crystal; symmetry; case; method; remark; result
α-W2ZrO8; -; fluorine substituting for oxygen, at (0.48, 0.48, 0.48), Wyckoff 4a; r2SCAN with HSE06 band edges; -; "(+/0) charge transition level above the VBM 4.06 eV; (+/0) charge transition level below the CBM 1.12 eV"
monoclinic C16H6O8Pb2; No. 12; self-trapped hole (STH); r2SCAN+rVV10; no self-trapped carrier was found; polaron self-trapping energy 0.00 eV
rutile TiO2; -; sodium interstitial migration, singly positive; RPA+ on HSE06's orbitals; this method missed its lab check; barrier height for migration in the [0 0 1] direction 0.13 eV
tetragonal InMg2CuS4; No. 121; magnesium vacancy, growth conditions most conducive to defect formation; r2SCAN with HSE06 band edges; further charges may be stable; ΔHf (EF = E_VBM + Eg/2) 1.32 eV
diamond cubic Si; Fd-3m; Au on Si's site next to In on Si's site; r2SCAN; -; "binding energy Eb for (Au_Si–In_Si)⁰ formed from Au_Si⁺ + In_Si⁻ (positive = bound) 1.23 eV; binding energy Eb for (Au_Si–In_Si)⁻ formed from Au_Si⁰ + In_Si⁻ (positive = bound) 0.82 eV; binding energy Eb for (Au_Si–In_Si)²⁻ formed from Au_Si⁻ + In_Si⁻ (positive = bound) 0.45 eV"
NiSi3P4; I-42m; (102) surface, ending in NiSi3P4 over NiSi3P4, from the bulk band edges; HSE06; -; VBM depth below vacuum 5.53 eV
GaxMo1−xAs (x = 0.867); No. 216; statistically disordered mixed crystal; r2SCAN; -; site-averaged size of the atomic-sphere spin moment on molybdenum 1.80 μB
UFe8Al4; I4/mmm; (100) surface, ending in UFe2Al2 over Al; r2SCAN; -; work function Φ 3.94 eV